Computed values

crystal & system & theory & remark & result \\
\hline
reaction Mo((CH3)3CN)N* → Mo((CH3)3CN)* + N* on Mo/N-terminated β-Mo2N(001) & - & harmonic transition-state theory on rev-vdW-DF2 & this method missed its lab check on barriers; the program warned about an electronic state & base-10 logarithm of the forward reaction rate constant in s⁻¹ at 200 °C 1.9; base-10 logarithm of the forward reaction rate constant in s⁻¹ at 300 °C 3.8; base-10 logarithm of the forward reaction rate constant in s⁻¹ at 400 °C 5.2; log10 of the backward rate constant in site⁻¹ s⁻¹ at 300 °C and unit coverages 6.1 \\
SiHCl2* dissociation to SiCl2* + H* over the hexagonal MoSi2(10-11) surface with Si termination & - & harmonic transition-state theory on rev-vdW-DF2 & this method missed its lab check on barriers; the saddle is mainly another motion than the bond's breaking & base-10 logarithm of the forward reaction rate constant in s⁻¹ at 200 °C 12.2; base-10 logarithm of the forward reaction rate constant in s⁻¹ at 300 °C 12.2; base-10 logarithm of the forward reaction rate constant in s⁻¹ at 400 °C 12.2; log10 of the backward rate constant in site⁻¹ s⁻¹ at 300 °C and unit coverages 5.9 \\
the reaction CH3CHCH* → CH3CHC* + H* on Co(0001) & - & harmonic transition-state theory on r2SCAN+rVV10//rev-vdW-DF2 & the same calculation in rev-vdW-DF2 missed its lab check on barriers & base-10 logarithm of the forward reaction rate constant in s⁻¹ at 200 °C 9.6; base-10 logarithm of the forward reaction rate constant in s⁻¹ at 300 °C 10.2; base-10 logarithm of the forward reaction rate constant in s⁻¹ at 400 °C 10.7; log10 of the backward rate constant in site⁻¹ s⁻¹ at 300 °C and unit coverages 7.9 \\
CHCCHCO* dissociation to CCCHCO* + H* at the (10-11) surface of ruthenium & - & harmonic transition-state theory on RPBE//rev-vdW-DF2 & - & base-10 logarithm of the forward reaction rate constant in s⁻¹ at 200 °C 4.8; base-10 logarithm of the forward reaction rate constant in s⁻¹ at 300 °C 6.4; base-10 logarithm of the forward reaction rate constant in s⁻¹ at 400 °C 7.4; log10 of the backward rate constant in site⁻¹ s⁻¹ at 300 °C and unit coverages 6.1; log10 of the reactive uptake coefficient per gas-surface collision at T = 300 °C 0.0 \\
OH* + * → H* + O* on Pt(111), with * a surface site & - & harmonic transition-state theory on r2SCAN+rVV10//rev-vdW-DF2 & the same calculation in rev-vdW-DF2 missed its lab check on barriers & base-10 logarithm of the forward reaction rate constant in s⁻¹ at 200 °C 3.2; base-10 logarithm of the forward reaction rate constant in s⁻¹ at 300 °C 4.9; base-10 logarithm of the forward reaction rate constant in s⁻¹ at 400 °C 6.1; log10 of the backward rate constant in site⁻¹ s⁻¹ at 300 °C and unit coverages 2.6 \\
WO2I2* dissociation to WO2I* + I* at the (110) surface of tungsten & - & harmonic transition-state theory on rev-vdW-DF2 & this method missed its lab check on barriers & base-10 logarithm of the forward reaction rate constant in s⁻¹ at 200 °C 10.6; base-10 logarithm of the forward reaction rate constant in s⁻¹ at 300 °C 10.9; base-10 logarithm of the forward reaction rate constant in s⁻¹ at 400 °C 11.2; log10 of the backward rate constant in site⁻¹ s⁻¹ at 300 °C and unit coverages 10.5; log10 of the reactive uptake coefficient per gas-surface collision at T = 300 °C 0.0 \\
the reaction SiCl3OC(CH3)(CHC(CH3)(O))* → SiCl2OC(CH3)(CHC(CH3)(O))* + Cl* on Ni/Si-terminated NiSi(111) & - & harmonic transition-state theory on r2SCAN+rVV10//rev-vdW-DF2 & the same calculation in rev-vdW-DF2 missed its lab check on barriers; a lower, chelated state may have been missed; the saddle is mainly another motion than the bond's breaking & base-10 logarithm of the forward reaction rate constant in s⁻¹ at 200 °C 2.6; base-10 logarithm of the forward reaction rate constant in s⁻¹ at 300 °C 4.2; base-10 logarithm of the forward reaction rate constant in s⁻¹ at 400 °C 5.4 \\
reaction chd* → cyclo[CH2CHCHCHCHCH]* + H* on Al-terminated RuAl(100) & chd: 1,3-cyclohexadiene & harmonic transition-state theory on RPBE//rev-vdW-DF2 & the program warned about an electronic state & base-10 logarithm of the forward reaction rate constant in s⁻¹ at 200 °C 2.9; base-10 logarithm of the forward reaction rate constant in s⁻¹ at 300 °C 4.8; base-10 logarithm of the forward reaction rate constant in s⁻¹ at 400 °C 6.1; log10 of the backward rate constant in site⁻¹ s⁻¹ at 300 °C and unit coverages 4.9; log10 of the reactive uptake coefficient per gas-surface collision at T = 300 °C -7.4 \\
surface reaction TiBr4_ads → TiBr3_ads + Br_ads on C54-type TiSi2(131) terminated by both Si and Ti atoms (axis convention a < b < c) & - & harmonic transition-state theory on optB88-vdW//rev-vdW-DF2 & the same calculation in rev-vdW-DF2 missed its lab check on barriers; it probably has a faster way to split & base-10 logarithm of the forward reaction rate constant in s⁻¹ at 200 °C 10.3; base-10 logarithm of the forward reaction rate constant in s⁻¹ at 300 °C 10.7; base-10 logarithm of the forward reaction rate constant in s⁻¹ at 400 °C 11.0; log10 of the backward rate constant in site⁻¹ s⁻¹ at 300 °C and unit coverages 1.6; log10 of the reactive uptake coefficient per gas-surface collision at T = 300 °C 0.0 \\
the reaction Al(CH3)2Cl* → Al(CH3)Cl* + CH3* on Al/Ni-terminated NiAl(110) & - & harmonic transition-state theory on rev-vdW-DF2 & this method missed its lab check on barriers & base-10 logarithm of the forward reaction rate constant in s⁻¹ at 200 °C 9.7; base-10 logarithm of the forward reaction rate constant in s⁻¹ at 300 °C 10.2; base-10 logarithm of the forward reaction rate constant in s⁻¹ at 400 °C 10.6; log10 of the backward rate constant in site⁻¹ s⁻¹ at 300 °C and unit coverages 10.6; log10 of the reactive uptake coefficient per gas-surface collision at T = 300 °C 0.0 \\
SiClCH3* → CH3* + SiCl* reaction on nickel-terminated δ-Ni2Si(100) (axes b < a < c) & - & harmonic transition-state theory on rev-vdW-DF2 & this method missed its lab check on barriers & base-10 logarithm of the forward reaction rate constant in s⁻¹ at 200 °C 4.8; base-10 logarithm of the forward reaction rate constant in s⁻¹ at 300 °C 6.2; base-10 logarithm of the forward reaction rate constant in s⁻¹ at 400 °C 7.2; log10 of the backward rate constant in site⁻¹ s⁻¹ at 300 °C and unit coverages 9.9 \\
WSi2(112) surface reaction cyclo[CH2CH2CH2CH2CH2CH]* → cyclo[CH2CH2CH2CH2CHCH]* + H* (tetragonal crystal structure, silicon termination) & - & harmonic transition-state theory on rev-vdW-DF2 & this method missed its lab check on barriers & base-10 logarithm of the forward reaction rate constant in s⁻¹ at 200 °C -3.6; base-10 logarithm of the forward reaction rate constant in s⁻¹ at 300 °C -0.6; base-10 logarithm of the forward reaction rate constant in s⁻¹ at 400 °C 1.4; log10 of the backward rate constant in site⁻¹ s⁻¹ at 300 °C and unit coverages 1.0 \\
splitting of Ti(C6H6)(NH3)* into Ti(NH3)* + C6H6* on the mixed nitrogen/titanium-terminated TiN(100) surface & - & harmonic transition-state theory on optB88-vdW//rev-vdW-DF2 & the same calculation in rev-vdW-DF2 missed its lab check on barriers & base-10 logarithm of the forward reaction rate constant in s⁻¹ at 200 °C -1.6; base-10 logarithm of the forward reaction rate constant in s⁻¹ at 300 °C 1.3; base-10 logarithm of the forward reaction rate constant in s⁻¹ at 400 °C 3.3; log10 of the backward rate constant in site⁻¹ s⁻¹ at 300 °C and unit coverages 12.2 \\
CHNH2* dissociation to CHNH* + H* at the (111) surface of iridium & - & harmonic transition-state theory on optB88-vdW//rev-vdW-DF2 & the same calculation in rev-vdW-DF2 missed its lab check on barriers & base-10 logarithm of the forward reaction rate constant in s⁻¹ at 200 °C 3.1; base-10 logarithm of the forward reaction rate constant in s⁻¹ at 300 °C 4.9; base-10 logarithm of the forward reaction rate constant in s⁻¹ at 400 °C 6.2; log10 of the backward rate constant in site⁻¹ s⁻¹ at 300 °C and unit coverages 3.4 \\
reaction Ni(CH2CHCH2)(Cp)* → Ni(CH2CHCH)(Cp)* + H* on Ni(111) & - & harmonic transition-state theory on RPBE//rev-vdW-DF2 & the barrier may be too low, as DFT didn't follow the whole path; the reactant is unbound in this method, so this means little & base-10 logarithm of the forward reaction rate constant in s⁻¹ at 200 °C 9.4; base-10 logarithm of the forward reaction rate constant in s⁻¹ at 300 °C 9.9; base-10 logarithm of the forward reaction rate constant in s⁻¹ at 400 °C 10.3 \\
reaction SiOC(CH3)(CHC(CH3)(O))* → acac* + Si* on Si-terminated IrSi(011) (axes b < a < c) & acac: acetylacetonate & harmonic transition-state theory on RPBE//rev-vdW-DF2 & - & base-10 logarithm of the forward reaction rate constant in s⁻¹ at 200 °C 8.6; base-10 logarithm of the forward reaction rate constant in s⁻¹ at 300 °C 9.4; base-10 logarithm of the forward reaction rate constant in s⁻¹ at 400 °C 9.9; log10 of the backward rate constant in site⁻¹ s⁻¹ at 300 °C and unit coverages 13.1 \\
the reaction chain-C6* → CCCCC* + C* on Al-terminated Al3Ta(110) & chain-C6: a chain of bare carbon atoms & harmonic transition-state theory on optB88-vdW//rev-vdW-DF2 & the same calculation in rev-vdW-DF2 missed its lab check on barriers & base-10 logarithm of the forward reaction rate constant in s⁻¹ at 200 °C -0.6; base-10 logarithm of the forward reaction rate constant in s⁻¹ at 300 °C 1.6; base-10 logarithm of the forward reaction rate constant in s⁻¹ at 400 °C 3.2; log10 of the backward rate constant in site⁻¹ s⁻¹ at 300 °C and unit coverages 8.1 \\
dissociation of adsorbed Al(CH2CHCH2)I2 into adsorbed Al(CH2CHCH2)I and I on the Al/Ir-terminated IrAl(110) surface & - & harmonic transition-state theory on r2SCAN+rVV10//rev-vdW-DF2 & the same calculation in rev-vdW-DF2 missed its lab check on barriers & base-10 logarithm of the forward reaction rate constant in s⁻¹ at 200 °C 9.9; base-10 logarithm of the forward reaction rate constant in s⁻¹ at 300 °C 10.3; base-10 logarithm of the forward reaction rate constant in s⁻¹ at 400 °C 10.5; log10 of the backward rate constant in site⁻¹ s⁻¹ at 300 °C and unit coverages 9.5; log10 of the reactive uptake coefficient per gas-surface collision at T = 300 °C 0.0 \\
reaction TaH2(Cp)* → TaH2* + (Cp)* on N-terminated ε-TaN(10-11) & - & harmonic transition-state theory on optB88-vdW//rev-vdW-DF2 & the same calculation in rev-vdW-DF2 missed its lab check on barriers; a much lower path may exist; DFT didn't follow the whole path & base-10 logarithm of the forward reaction rate constant in s⁻¹ at 200 °C -3.3; base-10 logarithm of the forward reaction rate constant in s⁻¹ at 300 °C -0.4; base-10 logarithm of the forward reaction rate constant in s⁻¹ at 400 °C 1.6; log10 of the backward rate constant in site⁻¹ s⁻¹ at 300 °C and unit coverages 8.9 \\
N2H4* + O* → NH2NH* + OH* on Mo(110) predosed to 10.7 O per nm² & periodic surface cell of 1.12 square nanometres & harmonic transition-state theory on rev-vdW-DF2 & this method missed its lab check on clean surfaces' barriers; the layer has a lower arrangement that the search missed; the layer rearranges into a higher form than its reference, and a lower one may exist & log10 of the site-normalized forward rate constant in s⁻¹ at unit coverages, 200 °C 0.0; log10 of the site-normalized forward rate constant in s⁻¹ at unit coverages, 300 °C 2.2; log10 of the site-normalized forward rate constant in s⁻¹ at unit coverages, 400 °C 3.7; log10 of the backward rate constant in site⁻¹ s⁻¹ at 300 °C and unit coverages -0.1 \\
Al(CH3)2Br(ads) → Al(CH3)Br(ads) + CH3(ads) on γ-TiAl(110) with Al termination & - & harmonic transition-state theory on optB88-vdW//rev-vdW-DF2 & the same calculation in rev-vdW-DF2 missed its lab check on barriers; the saddle has no imaginary mode on a rigid slab & base-10 logarithm of the forward reaction rate constant in s⁻¹ at 200 °C 12.4; base-10 logarithm of the forward reaction rate constant in s⁻¹ at 300 °C 12.4; base-10 logarithm of the forward reaction rate constant in s⁻¹ at 400 °C 12.4; log10 of the backward rate constant in site⁻¹ s⁻¹ at 300 °C and unit coverages 11.0; log10 of the reactive uptake coefficient per gas-surface collision at T = 300 °C 0.0 \\
AlH(CH3)2I(ads) → Al(CH3)2I(ads) + H(ads) on Al-terminated θ-phase CuAl2(001) & - & harmonic transition-state theory on rev-vdW-DF2 & this method missed its lab check on barriers & base-10 logarithm of the forward reaction rate constant in s⁻¹ at 200 °C 8.7; base-10 logarithm of the forward reaction rate constant in s⁻¹ at 300 °C 9.3; base-10 logarithm of the forward reaction rate constant in s⁻¹ at 400 °C 9.8; log10 of the backward rate constant in site⁻¹ s⁻¹ at 300 °C and unit coverages 10.5 \\
elementary step *BN → *B + *N on the Al/Co-terminated (110) surface of CoAl & - & harmonic transition-state theory on rev-vdW-DF2 & this method missed its lab check on barriers & base-10 logarithm of the forward reaction rate constant in s⁻¹ at 200 °C -2.5; base-10 logarithm of the forward reaction rate constant in s⁻¹ at 300 °C 0.2; base-10 logarithm of the forward reaction rate constant in s⁻¹ at 400 °C 2.1; log10 of the backward rate constant in site⁻¹ s⁻¹ at 300 °C and unit coverages 1.4 \\
CH3F(a) → CH3(a) + F(a) on the Si-terminated (10-12) face of TaSi2 & - & harmonic transition-state theory on r2SCAN+rVV10//rev-vdW-DF2 & the same calculation in rev-vdW-DF2 missed its lab check on barriers & base-10 logarithm of the forward reaction rate constant in s⁻¹ at 200 °C 4.7; base-10 logarithm of the forward reaction rate constant in s⁻¹ at 300 °C 6.0; base-10 logarithm of the forward reaction rate constant in s⁻¹ at 400 °C 6.9; log10 of the backward rate constant in site⁻¹ s⁻¹ at 300 °C and unit coverages -12.4; log10 of the reactive uptake coefficient per gas-surface collision at T = 300 °C -6.1 \\
reaction Rh(cyclo[CCHCHCHCH])* → Rh* + cyclo[CCHCHCHCH]* on Si-terminated MnP-type RhSi(011) (axes b < a < c) & - & harmonic transition-state theory on RPBE//rev-vdW-DF2 & the saddle has no imaginary mode on a rigid slab & base-10 logarithm of the forward reaction rate constant in s⁻¹ at 200 °C -3.1; base-10 logarithm of the forward reaction rate constant in s⁻¹ at 300 °C -0.2; base-10 logarithm of the forward reaction rate constant in s⁻¹ at 400 °C 1.8; log10 of the backward rate constant in site⁻¹ s⁻¹ at 300 °C and unit coverages 9.4 \\
the reaction CpH* → (Cp)* + H* on Co/Si-terminated CoSi2(110) & - & harmonic transition-state theory on optB88-vdW//rev-vdW-DF2 & the same calculation in rev-vdW-DF2 missed its lab check on barriers & base-10 logarithm of the forward reaction rate constant in s⁻¹ at 200 °C 4.5; base-10 logarithm of the forward reaction rate constant in s⁻¹ at 300 °C 6.0; base-10 logarithm of the forward reaction rate constant in s⁻¹ at 400 °C 7.0; log10 of the backward rate constant in site⁻¹ s⁻¹ at 300 °C and unit coverages 7.2; log10 of the reactive uptake coefficient per gas-surface collision at T = 300 °C -0.2 \\
reaction Ti(N(CH3)2)4* + H* → Ti(N(CH3)2)3* + HN(CH3)2* on Al-terminated Al3Ti(110) & - & harmonic transition-state theory on rev-vdW-DF2 & this method missed its lab check on barriers; only an estimate, as no saddle converged & log10 of the site-normalized forward rate constant in s⁻¹ at unit coverages, 200 °C 3.7; log10 of the site-normalized forward rate constant in s⁻¹ at unit coverages, 300 °C 5.5; log10 of the site-normalized forward rate constant in s⁻¹ at unit coverages, 400 °C 6.7; log10 of the backward rate constant in site⁻¹ s⁻¹ at 300 °C and unit coverages -5.0 \\
SiCl2SiCl3* → SiCl3* + SiCl2* over the Si-terminated (011) facet of PtSi (b < a < c) & - & harmonic transition-state theory on rev-vdW-DF2 & this method missed its lab check on barriers; the saddle is mainly another motion than the bond's breaking; further bonds break past the saddle & base-10 logarithm of the forward reaction rate constant in s⁻¹ at 200 °C 5.6; base-10 logarithm of the forward reaction rate constant in s⁻¹ at 300 °C 6.8; base-10 logarithm of the forward reaction rate constant in s⁻¹ at 400 °C 7.7; log10 of the backward rate constant in site⁻¹ s⁻¹ at 300 °C and unit coverages 2.0 \\
dissociation of adsorbed CoF2 into adsorbed CoF and F on the Co/Si-terminated CoSi(100) surface & - & harmonic transition-state theory on optB88-vdW//rev-vdW-DF2 & the same calculation in rev-vdW-DF2 missed its lab check on barriers; no saddle, as the path falls straight to the products & base-10 logarithm of the forward reaction rate constant in s⁻¹ at 200 °C 12.8; base-10 logarithm of the forward reaction rate constant in s⁻¹ at 300 °C 12.8; base-10 logarithm of the forward reaction rate constant in s⁻¹ at 400 °C 12.8; log10 of the backward rate constant in site⁻¹ s⁻¹ at 300 °C and unit coverages 8.0 \\
step in which adsorbed MoF6 and adsorbed SiI3 react to give adsorbed MoF5 and adsorbed SiFI3 on Si-terminated Mo3Si(110) & - & harmonic transition-state theory on optB88-vdW//rev-vdW-DF2 & the same calculation in rev-vdW-DF2 missed its lab check on barriers; further bonds break past the saddle & log10 of the site-normalized forward rate constant in s⁻¹ at unit coverages, 200 °C -2.9; log10 of the site-normalized forward rate constant in s⁻¹ at unit coverages, 300 °C -0.3; log10 of the site-normalized forward rate constant in s⁻¹ at unit coverages, 400 °C 1.5; log10 of the backward rate constant in site⁻¹ s⁻¹ at 300 °C and unit coverages -7.9 \\